transition-state theory on HSE06-D3(BJ)//r2SCAN+rVV10 gives the reaction O-H* + SiMe2(NMe2)2 → O-SiMe2(NMe2)* + HNMe2 (SiMe2(NMe2)2 = bis(dimethylamino)dimethylsilane) on amorphous SiO2 with 4.1 OH/nm² (1.45 nm² supercell, gas pressure 10 Pa) (remark: r2SCAN+rVV10 missed its lab check on sticking probabilities; one patch of a glass that a learned potential made; the slab has a lower form) an Arrhenius activation energy of the reaction from the adsorbed state at 250 °C of 0.70 eV, a log10 of the rate constant from the adsorbed state in s⁻¹ at 250 °C of 4.6, a log10 of the back-reaction rate constant in s⁻¹ at 250 °C of 0.2 and a decadic logarithm of the reaction probability per incident molecule at 250 °C of -4.0.
transition-state theory on optB88-vdW//r2SCAN+rVV10 predicts that the reaction PH3 → PH2* + H* (with the H going to the surface's O) on amorphous HfO2 with 6.7 OH/nm² (1.19 nm² supercell, gas pressure 10 Pa) (remark: r2SCAN+rVV10 missed its lab check on sticking probabilities; one patch of a glass that a learned potential made; other bonds change too) has an Arrhenius activation energy of the reaction from the adsorbed state at 250 °C of 0.89 eV, a log10 of the rate constant from the adsorbed state in s⁻¹ at 250 °C of 3.0, a log10 of the back-reaction rate constant in s⁻¹ at 250 °C of 11.6 and a log10 of the gross forward rate per site in s⁻¹ at 250 °C, not corrected for the reverse reaction of -2.6.
transition-state theory on r2SCAN+rVV10 gives the reaction Ru(EtCp)2 → C14H17Ru* + H* (by C-H scission; Ru(EtCp)2 = bis(ethylcyclopentadienyl)ruthenium) at a full inhibitor layer of methanesulfonic acid (bound by MeSO3H → CH3SO3* + ½ H2; 5.7 per nm²), less one molecule per cell, on bare Ru(0001) (1.57 nm² cell, gas at 10 Pa) (remark: not checked against measurements; with estimated vibrations) an Arrhenius activation energy of the reaction from the adsorbed state at 250 °C of 1.16 eV, a log10 of the prefactor of the reaction from the adsorbed state in s⁻¹ at 250 °C of 12.8, a log10 of the rate constant from the adsorbed state in s⁻¹ at 250 °C of 1.6 and a decadic logarithm of the reaction probability per incident molecule at 250 °C of -9.5.
transition-state theory on rev-vdW-DF2//r2SCAN+rVV10 predicts that the reaction Ru(CO)3(dmbd·H)* + H2 → RuH(CO)3* + dmbd·H2 on amorphous Ta2O5 with 4.7 OH per nm², carrying the product of O-H* + Ru(dmbd)(CO)3 → O-Ru(CO)3(dmbd·H)* (1.27 nm² cell, gas at 10 Pa) (remark: not checked against measurements; a higher saddle may lie on the way; one patch of a glass that a learned potential made; the precursor's own reaction is doubtful; the slab has a lower form) has an Arrhenius activation energy of the reaction from the adsorbed state at 250 °C of 0.83 eV, a log10 of the rate constant from the adsorbed state in s⁻¹ at 250 °C of 2.6, a log10 of the back-reaction rate constant in s⁻¹ at 250 °C of 6.5 and a decadic logarithm of the reaction probability per incident molecule at 250 °C of -9.8.